Simulation summary

WMoSi₄ (Cmme, no. 67) / DFT-LDA / density of electronic states g(E) within roughly 0.4 eV on either side of the Fermi level 0.124 states/eV per atom